DFT results

HSE06 hybrid DFT gives W on Si's site in 4H-SiC [P63mc] (4H polytype, charge -1, spin 3/2, on the hexagonal site of Si, about C3v symmetry, nucleus: C with 4 Si at 1.88 to 1.90 Å, 3.6 Å from the atom with the most spin, mean of 3 alike) a ¹³C hyperfine tensor eigenvalue with the smallest absolute value of 5.08 MHz, a principal ¹³C hyperfine coupling constant of intermediate magnitude of 5.23 MHz, a principal ¹³C hyperfine coupling constant of largest magnitude of 6.13 MHz and a core-polarization contribution to the ¹³C isotropic hyperfine coupling constant of 0.18 MHz.